Computed values

* monoclinic ZrO2 in P21/c, Nb on Zr's site next to interstitial O, charge 0, spin 1/2, about C1 symmetry, nucleus: Zr with 7 O at 2.06 to 2.30 Å, 3.13 Å from the atom with the most spin: HSE06 (remark: this charge is never the stable one; the isotropic part lacks core polarization) axial ⁹¹Zr hyperfine coupling b (A∥ = a + 2b) 0.23 MHz
* HfZrO4 in Pc, lanthanum-for-zirconium substitution, polar orthorhombic phase, Hf and Zr in alternate (001) planes, charge +1, spin 1, about C1 symmetry, nucleus: Zr with 7 O at 2.02 to 2.28 Å, 7.23 Å from the atom with the most spin: HSE06 (remark: a lower, rearranged state exists; the defect's images may have set the spin's place; the isotropic part lacks core polarization) axial ⁹¹Zr hyperfine coupling b (A∥ = a + 2b) -0.41 MHz